{"formula": "non-crystalline HfO₂ with 6.7 surface OH groups per square nanometer", "case": "tetraisopropoxohafnium adsorbed, slab cell with a surface area of 2.39 nm²", "xc": "r2SCAN+rVV10", "remark": "one patch of a glass that a learned potential made", "change in the cell's dipole moment on adsorption (positive if its positive end points outward) [e Å]": 0.24, "zero-point correction to the adsorption energy [eV]": 0.08, "harmonic entropy of adsorption (250 °C, 1 bar) [J/(mol K)]": -299}
{"formula": "non-crystalline SiO₂ with 4.1 surface OH groups per square nanometer", "case": "reaction C2F3O2* + H2O → CF3COOH + OH* at a full inhibitor layer of CF3COOH (bound by CF3COOH + OH* → C2O2F3* + H2O; 3.4 per nm²), slab cell with a surface area of 1.45 nm²", "xc": "ωB97M-V//r2SCAN+rVV10", "remark": "r2SCAN+rVV10 missed its lab check on layers' densities and losses; an unconfirmed saddle; one patch of a glass that a learned potential made; the slab has a lower form", "activation barrier (from the adsorbed state) [eV]": 0.81, "transition-state energy (relative to the separated reactants) [eV]": 0.28}
{"formula": "TiN(111) with θ(O) = 1 at the next N sites and θ(H) = 1/3 on top of the O", "case": "reaction O-H* + MoO2(acac)2 → O-MoO2(acac)* + Hacac (MoO2(acac)2 = bis(acetylacetonato)dioxomolybdenum), slab cell with a surface area of 1.62 nm²", "xc": "r2SCAN+rVV10", "remark": "this method missed its lab check on barriers; a structure isn't fully relaxed; includes a rearrangement of the surface; other bonds change too; the path was followed in a higher electronic state", "activation barrier (from the adsorbed state) [eV]": 1.68}
{"formula": "W(110) with a (2×1) overlayer of 0.5 ML O in threefold hollow sites", "case": "reaction [C4H9S]* + Hf(NMe2)4 → NMe2* + [C4H9S]Hf(NMe2)3 (Hf(NMe2)4 = tetrakis(dimethylamido)hafnium) at a full inhibitor layer of butanethiol (bound by BuSH → C4H9S* + ½ H2; 5.3 per nm²), less one molecule per cell,, A = 1.70 nm², P = 10 Pa", "xc": "transition-state theory on r2SCAN+rVV10", "remark": "not checked against measurements; from a constrained structure, not a true saddle; the final products' energy is unknown; the reference layer relaxed to a lower form; with estimated vibrations", "log10 of the net rate per site in s⁻¹, ignoring competing reactions (150 °C)": -35.4, "log10 of the net rate per site in s⁻¹, ignoring competing reactions (250 °C)": -30.0, "log10 of the net rate per site in s⁻¹, ignoring competing reactions (350 °C)": -26.3}